DFT (r2SCAN) gives the (100) surface of Pd7InGe2 (I4/mmm) (4.0 Å film) a specific surface energy of 1.40 J/m^2. DFT (PBEsol) gives Hf3Ti2C2N3 (Imm2) a lowest ω_opt(Γ) (< 0 if imaginary) of 107.1 1/cm. DFT (r2SCAN) predicts that the (001) orthorhombic CaRhSn2 surface (Cmcm) (d_slab = 7.5 Å) has a workfunction of 4.01 eV. DFT (r2SCAN) gives orthorhombic Sr2PdAuZn2 (Pmc21) a mass density of 7.366 g/cm³, a mean nearest-neighbour distance of 2.861 Å, an a-axis length of 4.661 Å, a unit cell dimension b of 7.868 Å, a lattice parameter c of 7.492 Å and a mean Pd–neighbor distance (4 nearest neighbors) of 2.696 Å. DFT (PBEsol) gives the (0001) hexagonal VPt3 surface (P63/mmc) (d_slab = 6.7 Å) a workfunction of 5.45 eV. PET-OMat-S (machine-learned potential) gives GdCoSi3 (Fmm2) a shear modulus (VRH average) of 63.56 GPa, an E_Hill of 161.6 GPa, a Poisson's ratio (Voigt–Reuss–Hill average) of 0.271, a polycrystalline longitudinal elastic wave velocity vl of 5.671 km/s, a polycrystalline shear wave velocity of 3.178 km/s and a θD^el of 419.2 K. rev-vdW-DF2 gives the Sr_Nb defect in 2H-niobium(IV) sulfide (1 out of 8) (remark: doubtful: it includes the strain energy of another functional's geometry) a substitution energy of 2.76 eV. DFT (LDA) gives the (11-20) trigonal HfPd2P2 surface (P-3m1) (d_slab = 3.9 Å) a workfunction of 5.09 eV. HISS gives tetragonal CaY2In9 (P4/mmm) an electronic density of states near the Fermi level (within about 0.4 eV) of 0.383 states/eV per atom. optB88-vdW gives the neutral Ru_i defect in tetragonal La2Ru2GeSi (P4mm) (24-atom simulation cell, with respect to the elemental phases) (remark: doubtful: it includes the strain energy of another functional's geometry) an E_f of 1.56 eV. TM gives the (001) surface of Cu2HfS2Se (C2/m) (19.9 Å film) a conduction band minimum below the vacuum level of 3.83 eV. r2SCANh gives monoclinic Li2CaBr4 (C2/m) a computed electronic band gap of 6.08 eV. SevenNet-0 (machine-learned potential) predicts that TaFe3 (Pm-3m) has an atomic volume of 13.0 Å³/atom. hybrid DFT (HSE06) gives the Pb_Sn defect in monoclinic Cu2CdSnS2Se2 (C2) (1 out of 4) a computed E_gap (HOMO-LUMO) of 0.688 eV. v2-sregTM predicts that Bi substituting for Ti (6-fold site) in Ti4ZnN3 (P63/mmc) (3.12% Bi) has an electronic density of states near the Fermi level (within about 0.4 eV) of 0.472 states/eV per atom. DFT (PBEsol) predicts that trigonal La2Pt3NiIn2 (P3m1) has an atomic volume of 20.8 Å³/atom. DFT (r2SCAN) gives monoclinic Al4SeS3Te2 (Cm) a mass density of 3.378 g/cm³, a mean nearest-neighbour distance of 2.354 Å, an a-axis length of 12.43 Å, a unit cell dimension b of 7.167 Å, a lattice parameter c of 7.150 Å and a β (conventional cell) of 123.8 deg. DFT (PBEsol) gives the (110) tetragonal ScHf4Rh5 surface (P4/mmm) (d_slab = 9.2 Å) a workfunction of 4.08 eV. PET-OMat-S (machine-learned potential) predicts that the Mn_Pd defect in tetragonal Pt2PdNi6 (P42/mnm) (1 out of 4) has a substitution energy of -0.63 eV. DFT (PBEsol) gives Ti8Ir2Ga (C2/m) (remark: without LO-TO splitting) a maximum zone-center phonon frequency (no LO-TO splitting) of 301 1/cm. hybrid DFT (HSE06) predicts that the (010) orthorhombic Ca2MgWN4 surface (Pmn21) (d_slab = 12.8 Å) has a specific surface energy of 0.92 J/m^2. HISS gives the neutral v_Se defect (site 1 of 3) in a sheet of V2Se3 (cell size N_atoms = 30) a computed largest eigenvalue gap in the neighborhood of the Fermi level of 0.478 eV and a computed E_gap (HOMO-LUMO) of 0.478 eV. r2SCAN+SOC gives triclinic Ta4VMoC4 (P-1) an electronic density of states near the Fermi level (within about 0.4 eV) of 0.539 states/eV per atom. SCAN+rVV10 gives tetragonal LaPtAuSi2 (P4/nmm) (remark: doubtful: it includes the strain energy of another functional's geometry) an E_form of -1.15 eV per atom. N12 gives the Cu_Ag defect in tetragonal NbAgIn2 (P4/mmm) (1 out of 8) (remark: doubtful: it includes the strain energy of another functional's geometry) a substitution energy of 0.01 eV. SOGGA gives the (100) tetragonal PuPt2Si2 surface (P4/nmm) (d_slab = 4.2 Å) (remark: not the ground state) a net magnetic moment μ of 1.09 μ_B/atom. HISS gives the (100) surface of Pt5Cu2Ga (Pbam) (5.4 Å film) a computed electronic band gap of 0.00 eV. r2SCAN+D3(BJ)+SOC gives rhombohedral Ga3Al2P3Sb2 (R3m) an electronic density of states near the Fermi level (within about 0.4 eV) of 0.026 states/eV per atom. hybrid DFT (HSE06) predicts that the neutral Cs_i defect in cubic Cs2HgF6 (Fm-3m) (36-atom simulation cell, with respect to the elemental phases) (remark: doubtful: it includes the strain energy of another functional's geometry) has an E_f of -5.24 eV. Experiment gives bulk TaRhP (C37 (Co2Si type), Pnma) a band gap of 0 eV (a metal, no gap). HISS gives the (001) orthorhombic TaRhP surface (Pnma) (d_slab = 14.3 Å) a computed electronic band gap of 0.00 eV. DFT (r2SCAN) gives the neutral V_Se defect (next to 3 In) in a sheet of InSe2 (cell size N_atoms = 24) a net spin magnetic moment per cell of 2 Bohr magnetons and a largest local magnetic moment (spin contribution) of 0.326 Bohr magnetons. DFT (r2SCAN) gives the (001) monoclinic KHgS surface (C2/m) (d_slab = 14.2 Å) a conduction band minimum below the vacuum level of 1.84 eV.